formula, case, method, result
the transition state of the gas-phase insertion MoH2Cp2 + SiCl2 → MoH(SiHCl2)Cp2, singlet path, ωB97X-D3(BJ), Mo-H distance (breaking bond) 2.64 Å; Mo-H Mayer bond order (breaking bond) 0.14; Mo-Si distance (forming bond) 2.34 Å; Mo-Si Mayer bond order (forming bond) 1.00; Si-H distance (forming bond) 1.51 Å; Si-H Mayer bond order (forming bond) 0.80
gas-phase ligand exchange between MoO2Br2 and Si2H6 to form MoH(O)2Br and SiH3SiH2Br, -, ωB97X-D3(BJ), Mo-H distance (new bond in the first product) 1.70 Å; Mo-H Mayer bond order (new bond in the first product) 0.93; Hirshfeld charge on the Mo in the first product 0.83 e; Si-Br distance (new bond in the second product) 2.23 Å; Si-Br Mayer bond order (new bond in the second product) 1.11; Hirshfeld charge on the Si at the reaction site in the second product 0.22 e